Simulation summary

Q: What does PW91 give for the zinc-blende GaSb (110) surface (space group F$\bar{4}$3m) (film 4.4 angstroms in thickness)?
A: The electron affinity (EA) is 3.7 eV.
In the lab, the (110) surface of GaSb (F-43m) shows an electron affinity of 4.06 eV (single crystal, (110) face, photoelectric threshold minus gap).

Q: What does DFT-LDA give for the MgPbO$_{3}$ (11$\bar{2}$0) surface (space group R3c) (film 8.1 angstroms in thickness)?
A: The electron affinity (EA) is 6.5 eV.

Task: estimate the DFT (PBE) result for the Si$_{2}$COS (010) surface (space group Cc) (film 12.3 angstroms in thickness).
Answer: electron affinity (EA) 3.8 eV

Q: What does DFT (PBE) give for the (010) surface of orthorhombic MgSiN2 (space group Pna21) (16.2 Å film)?
A: The electron affinity (EA) is 2.5 eV.